First-principles data

formula; symmetry; method; remark; result
Ag2AlInO4; C2/m; GGA-PBEsol; doubtful: it relaxed to a cell whose proportions differ from the given one's by over 8%; effective mass of electrons 0.37 m0
Zr3CN2; Cm; BLYP; -; atomic volume 13.3 Å³ per atom
Mn3Pb; P6_3/mmc; GGA-PBEsol; -; formation energy from the elements 0.42 eV atom⁻¹
K2H2SSe; Pm; GGA-PBEsol; -; atomic volume 23.6 Å³ per atom